Q: What does RPBE-D3//r2SCAN+rVV10 give for HF adsorbed on β-Si3N4(0001) with 6.0 Cl and 6.0 NH per nm² (coverage 0.67 per nm², reacted: split into F (on Si) and HCl (with Cl from the surface, unbound), 1 F-H bond opened) (remark: not checked against measurements; other products may be lower)?
A: The energy of reactive adsorption from the gas phase, negative for exothermic adsorption is -0.65 eV.

Task: estimate the RPBE ΔSCF on r2SCAN+rVV10 geometries result for a C atom (bonded to 3 H and C; one of 4 alike) of intact adsorbed Si(OEt)4 on bare NiAl(110) surface (coverage 1.08 per nm²) (remark: not checked against measurements; partly dissociated, with a bond stretched by over 18%; the hole is probably overscreened in this small cell).
Answer: core-level C 1s binding-energy shift (relative to C bonded to 3 H and C in gaseous Si(OEt)4, after adding the adsorbate-free surface's work function) -0.68 eV

Q: What does PBEsol ΔSCF on r2SCAN+rVV10 geometries give for an N atom (in C2H6N; bonded to 2 C, and to Si of the surface) of reacted Sn(NMe2)4 (split into C4H12N2Sn (with no bond to the surface), C2H6N (on Si) and C3H9N (with CH3 from the slab, with no bond to the surface)) on silylated SiO$_2$ (α-cristobalite, (101) face) with 2.4 –OSi(CH₃)₃ and 2.4 residual OH per nm² (coverage 0.61 per nm²) (remark: not checked against measurements; one of several forms of this termination; other products may be lower)?
A: The shift in N 1s binding energy from that of N bonded to 2 C and Sn in tetrakis(dimethylamido)tin(IV) vapour is -0.64 eV.

Task: estimate the PBEsol on r2SCAN geometries result for Si on Hf's site (3.4 Å into the amorphous HfO2 from the electrode's outer plane; nearest its centre are Si at 0.0 Å, O at 1.6 Å and O at 1.7 Å) in a stack of a-HfO$_2$/a-SiO$_2$ between TiN(001) electrodes with 1.7 extra O atoms per nm² (remark: atoms' shifts narrowly missed their lab check; one small model of the interface; includes a wider rearrangement of the stack).
Answer: O 1s ΔBE due to the defect (initial state, single atom, r = 3.5 Å from the defect centre) 0.00 eV, O 1s ΔBE due to the defect (initial state, single atom, r = 3.6 Å from the defect centre) -0.12 eV and Ti 2p ΔBE due to the defect (initial state, single atom, r = 3.7 Å from the defect centre) -0.10 eV

Q: What does r2SCAN+rVV10 give for t-ZrO$_2$ (space group P42/nmc) co-doped with 3.12% La and 3.12% Y on cation sites plus 1.56% compensating V_O per O site (stress-free, one quasi-random Zr30LaYO63 cell)?
A: The mass density is 6.066 g/cm^3 and the effective phonon frequency of the polar modes is 211 cm-1.

Q: What does r²SCAN give for an In atom (bonded to 5 O; 3.37 Å from the defect) at an O vacancy (charge +2; the missing O was bonded to 3 In; nearest metals In at 2.1 Å, In at 2.5 Å, In at 3.3 Å, In at 3.4 Å and In at 3.5 Å) in In$_2$O$_3$ in the amorphous state (remark: such values missed their lab check, which had only other elements; a learned potential made the glass; includes a lasting rearrangement of the glass)?
A: The ¹¹⁵In quadrupolar coupling constant C_Q is 293 MHz and the electric field gradient asymmetry parameter is 0.23.

Q: What does transition-state theory on optB88-vdW//r2SCAN+rVV10 give for the reaction [C6H5N]H* + Mo(NMe2)4 → [C6H5N]Mo(NMe2)3* + HNMe2 (Mo(NMe2)4 = tetrakis(dimethylamido)molybdenum) at a full inhibitor layer of aniline (bound by aniline → C6H6N* + ½ H2; 4.5 per nm²), less one molecule per cell, on bare TiN(100) surface (1.78 nm² cell, gas at 10 Pa) (remark: not checked against measurements; with estimated vibrations)?
A: The log10(net TOF / s⁻¹) at 150 °C, without competing reactions is -21.0, the log10(net TOF / s⁻¹) at 250 °C, without competing reactions is -18.3 and the log10(net TOF / s⁻¹) at 350 °C, without competing reactions is -16.4.

Q: What does r²SCAN give for an O atom (bonded to 1 In and 2 Ga; 3.52 Å from the defect) at interstitial H (charge +1; as a hydroxyl; nearest metals Ga at 2.3 Å, In at 2.5 Å, In at 2.8 Å, In at 3.1 Å and Zn at 3.2 Å) in amorphous InGaZnO$_4$ generated with a cooling rate of 3 K/ps (remark: not checked against measurements; a learned potential made the glass; without the cell's charged background, about 0.2 eV higher per unit of positive charge; with the core hole its sign may differ)?
A: The initial-state contribution to the O 1s binding energy shift from the average over O atoms in the defect-free film is -0.06 eV and the initial-state chemical shift of the O 1s XPS binding energy from the same atom's defect-free value is 0.14 eV.

Q: What does GGA-PBEsol give for Hg$_2$Sr in No. 74 (r2SCAN structure, axes a < b < c)?
A: The specific Sharvin conductance, (111) plane is 0.455 ×10¹⁵ S/m².

Task: estimate the transition-state theory on ωB97M(2)//PBE0-D3(BJ) result for the gas-phase reaction Se(NEtMe)2 + H2O → Se(NEtMe)(OH) + HNEtMe (remark: not checked against measurements; the barrier from the reactants' complex may be much higher).
Answer: lg(k′/s⁻¹) at 200 °C and 100 Pa coreactant partial pressure, pseudo-first-order -11.8, lg(k′/s⁻¹) at 300 °C and 100 Pa coreactant partial pressure, pseudo-first-order -9.4 and lg(k′/s⁻¹) at 400 °C and 100 Pa coreactant partial pressure, pseudo-first-order -7.7

Task: estimate the RPBE//rev-vdW-DF2 result for the elementary step CHC* + O* → C2* + OH* on Ir(111).
Answer: reaction barrier referenced to the separately adsorbed reactants 1.64 eV

Task: estimate the B2GP-PLYP-D3(BJ)//ωB97X-D3(BJ) result for cleavage of the PtCl2–O bond in gas-phase PtOCl2 (remark: not checked against measurements; a ground state's spin is unsure).
Answer: ΔE$_{diss}$(0 K) 2.58 eV

Task: estimate the transition-state theory on r2SCAN+rVV10 result for the reaction Ru(EtCp)2 → C14H17Ru* + H* (by C-H scission; Ru(EtCp)2 = bis(ethylcyclopentadienyl)ruthenium) at a full inhibitor layer of aniline (bound by aniline + OH* → C6H6N* + H2O; 3.6 per nm²) on wurtzite CoO(0001) with 5.7 bridging OH per nm² (a model of native cobalt oxide) (1.40 nm² cell, gas at 10 Pa) (remark: not checked against measurements; an unconfirmed saddle; other bonds change too; the product can fall back, so it assumes a further step that takes 1 s; with estimated vibrations).
Answer: log10(net TOF / s⁻¹) at 150 °C, without competing reactions -20.7, log10(net TOF / s⁻¹) at 250 °C, without competing reactions -19.5 and log10(net TOF / s⁻¹) at 350 °C, without competing reactions -18.6

Q: What does r2SCAN+rVV10 give for the band of the antisymmetric Ge-H stretch of GeH3 bonded to Si (2 modes per cell) at the reacting site after the step GeH4(g) → GeH3* + H* (at the two atoms of one dimer (bare Si and bare Si)) on pristine Si(001)(2×1) (2.4 nm² cell) (remark: the product may have lower forms)?
A: The intensity-weighted average harmonic wavenumber is 2139 cm-1, the Morse-estimated fundamental ν$_{01}$ is 2062 cm-1 and the harmonic frequency ω of the deuterated analog (D for H) is 1525 cm-1.

Q: What does RPBE on rescaled r2SCAN geometries give for F trapped at a vacancy in Ag in Fm-3m (vacancies in equilibrium, under 1 bar of F2, if no compound forms) (remark: not checked against measurements; it has a very soft mode at the vacancy, so its vibrations are rough; beyond the dilute limit, so only a formal value)?
A: The log10 of the equilibrium concentration of dissolved F in atoms per host atom at 100 °C is 16.6, the log10 of the equilibrium concentration of dissolved F in atoms per host atom at 400 °C is 8.5 and the log10 of the equilibrium concentration of dissolved F in atoms per host atom at 800 °C is 4.9.

Task: estimate the DFT-LDA result for the tetragonal P42/nmc phase of ZrO$_2$ in which germanium replaces 12.5% of the cations and fills consecutive cation planes normal to the polar phase's a axis one at a time (stress-free, Zr28Ge4O64 cell) (remark: not checked against measurements).
Answer: pseudocubic lattice parameter, shortest axis 5.032 Å, intermediate pseudocubic lattice parameter 5.032 Å and longest edge of the pseudocubic cell 5.097 Å

Task: estimate the HSE06 ΔSCF on r2SCAN geometries result for Ca on Sn's site in rutile SnO2 in P42/mnm (charge -2, atom: Sn with 6 O at 1.99 to 2.09 Å, 3.2 Å from the defect) (remark: such values missed their lab check, which had only other elements).
Answer: Sn 3d core-level binding energy shift from the defect-free crystal -1.04 eV

Q: What does rev-vdW-DF2 give for pseudomorphic V on clean TaC(100) (remark: the same calculation in r2SCAN+rVV10 missed its lab check on wetting; the program warned about an electronic state)?
A: The E$_b$(1 ML) = (E$_{slab}$ + N E$_{atom}$ − E$_{ML}$/slab)/N is 4.67 eV.

Q: What does CCSD(T)//ωB97X-D3(BJ) give for the gas-phase dissociation Ru(N2) → Ru + N2 (remark: not checked against measurements; an atom's spin-orbit lowering may be too small)?
A: The ΔE$_{diss}$(0 K) is 0.45 eV.

Q: What does transition-state theory on HSE06-D3(BJ)//r2SCAN+rVV10 give for MoO2Cl2 adsorbed on a full inhibitor layer of ethanol (bound by EtOH + OH* → C2H5O* + H2O; 4.1 per nm²), less one molecule per cell, on OH-terminated amorphous TiO$_2$ (4.1 OH nm⁻²) (1.46 nm² cell) (remark: not checked against measurements; one patch of a glass that a learned potential made; with estimated vibrations)?
A: The activation energy for molecular desorption from the Arrhenius equation at 400 °C is 1.50 eV, the common logarithm of k$_{des}$ in s⁻¹ for the molecularly adsorbed species leaving intact at 250 °C is 3.4, the common logarithm of k$_{des}$ in s⁻¹ for the molecularly adsorbed species leaving intact at 400 °C is 6.7 and the common logarithm of k$_{des}$ in s⁻¹ for the molecularly adsorbed species leaving intact at 550 °C is 8.7.

Q: What does r²SCAN give for the Σ99 (557)[1-10] symmetric tilt grain boundary in diamond-cubic Ge (remark: not checked against measurements)?
A: The bulk work of separation W$_{sep}$ for the same planes as the GB is 2.34 J/m2.

Q: What does r2SCAN+rVV10//rev-vdW-DF2 give for the loss of one H atom from adsorbed CH$_2$CHCH$_2$ to the Ru(0001) surface, leaving CH$_2$CCH$_2$* and H* (remark: the same calculation in rev-vdW-DF2 missed its lab check)?
A: The reaction barrier measured from the adsorbed reactant is 0.45 eV.

Task: estimate the HSE06-D3(BJ)//r2SCAN+rVV10 result for the reaction benzotriazole → C6H4N3* + H* (by N-H scission) on OH-terminated amorphous Al$_2$O$_3$ (7.2 OH nm⁻²) (1.11 nm² cell) (remark: r2SCAN+rVV10 missed its lab check on barriers; a higher saddle may lie on the way; one patch of a glass that a learned potential made; other bonds change too; the slab has a lower form).
Answer: apparent barrier (transition state vs. separated reactants) -1.02 eV

Task: estimate the harmonic transition-state theory on optB88-vdW//rev-vdW-DF2 result for the reaction SiHN(C(CH3)(NCH3))(CH3)* → SiN(C(CH3)(NCH3))(CH3)* + H* on Si-terminated NiSi2(111) (remark: the same calculation in rev-vdW-DF2 missed its lab check on barriers).
Answer: log10 k$_{fwd}$ (s⁻¹) at 200 °C 8.1, log10 k$_{fwd}$ (s⁻¹) at 300 °C 8.9, log10 k$_{fwd}$ (s⁻¹) at 400 °C 9.5 and log₁₀(k_−1/s⁻¹), reverse step, per site with θ = 1 for each reacting adsorbate, T = 300 °C 9.7